Simulation summary

formula, case, theory, remark, Bader atomic charge q(Rh) in the electronic ground state [e], "QTAIM charge of Rh in the presence of the core hole, including the hole's charge [e]"
pristine rhodium (111) substrate, "surface Rh atom (bonded to 9 Rh, and to Cl of the adsorbate; level with the adsorbate-free surface's top heavy atom; one of 2 alike) beside reacted AlCl3 (split into AlCl2 (on Rh) and Cl (on Rh)), adsorption density 1.01 nm⁻²", r2SCAN on r2SCAN+rVV10 geometries, other products may be lower, 0.06, -0.06